We ran PBEsol on Ba2TcH7 (Cm) and found that its θD from elastic constants is 237.8 K.
When MgSrPdAg (R3m) is calculated with PBEsol, the θD from elastic constants is 233.2 K.
When GaAl5P5As (Cm) is calculated with GFN1-xTB (tight binding), the θD from elastic constants is 429.8 K.
We ran PBEsol on Ca2PdH4 (I4/mmm) and found that its θD from elastic constants is 420.5 K.
We ran PBEsol on Ba2AlAu (P3m1) and found that its θD from elastic constants is 74.91 K.
When AgAlTe2 (P-4m2) is calculated with PBEsol, the θD from elastic constants is 187.4 K.
We ran vdW-DF3-opt1 on CsMg4PAs2 (P4/mmm) and found that its θD from elastic constants is 291.8 K.
When Li2GaAlSe2S2 (C2) is calculated with PBEsol, the θD from elastic constants is 292.1 K.